Simulation summary

Crystal & Case & Functional & Remark & Result \\
\hline
WSe2 (2H polytype, P63/mmc) containing 6.7×10²⁰ P atoms per cm³ on 2.08% of its Se lattice sites & bulk layered host at its undoped r2SCAN+rVV10 lattice constants, regularly spaced neutral dopants, without spin-orbit effects & TASK on r2SCAN+rVV10 geometries & not checked against measurements & number of free holes per dopant 1 \\
F-43m AlSb host with cadmium incorporated at 3.12% of the aluminum lattice positions (5.4×10²⁰ cm⁻³) & periodically arranged neutral impurities, cell dimensions from r2SCAN+rVV10 for the undoped crystal, no spin-orbit interaction & HSE06 on r2SCAN geometries & not checked against measurements & number of free holes per dopant 1; calculated band gap of the undoped host 1.739 eV \\
ZnTe (F-43m) with P on 3.12% of the Te sites (5.6×10²⁰ cm⁻³) & periodic array of neutral dopants, at the undoped r2SCAN+rVV10 lattice, no spin-orbit coupling & r2SCAN & not checked against measurements & number of free holes per dopant 1 \\
3C-SiC (F-43m) with Be on 1.56% of the Si sites (7.6×10²⁰ cm⁻³) & periodic array of neutral dopants, at the undoped r2SCAN lattice, site symmetry 3m, no spin-orbit coupling & r2SCAN & not checked against measurements; another form is close in energy, and other methods may prefer it; one dopant per cell can't show mixed charge states & number of free holes per dopant 1 \\
F-43m InSb host with zinc incorporated at 1.56% of the indium lattice positions (2.3×10²⁰ cm⁻³) & periodically arranged neutral impurities, cell dimensions from r2SCAN+rVV10 for the undoped crystal, no spin-orbit interaction & LAK on r2SCAN geometries & not checked against measurements & number of free holes per dopant 1 \\
F-43m InSb host with beryllium incorporated at 6.25% of the indium lattice positions (9.0×10²⁰ cm⁻³) & periodically arranged neutral impurities, cell dimensions from r2SCAN+rVV10 for the undoped crystal, no spin-orbit interaction & TASK on r2SCAN geometries & not checked against measurements & number of free holes per dopant 1 \\
F-43m GaP host with zinc incorporated at 3.12% of the gallium lattice positions (7.7×10²⁰ cm⁻³) & periodic charge-neutral doping, pristine r2SCAN lattice constants, SOC not included & TASK on r2SCAN geometries & not checked against measurements & number of free holes per dopant 1 \\
Si3Ge (P-4m2) with In on 3.12% of the Ge sites (3.8×10²⁰ cm⁻³) & ordered alloy, periodic array of neutral dopants, at the undoped r2SCAN lattice, no spin-orbit coupling & LAK on r2SCAN geometries & not checked against measurements & number of free holes per dopant 1 \\
diamond (Fd-3m) with B on 3.12% of the C sites (5.5×10²¹ cm⁻³) & periodic array of neutral dopants, at the undoped r2SCAN lattice, no spin-orbit coupling & r2SCAN & not checked against measurements & number of free holes per dopant 1 \\
BAs (F-43m) with a substitutional germanium concentration of 1.1×10²¹ cm⁻³ (3.12% of the arsenic sublattice) & periodic charge-neutral doping, pristine r2SCAN lattice constants, SOC not included & TASK on r2SCAN geometries & not checked against measurements & number of free holes per dopant 1 \\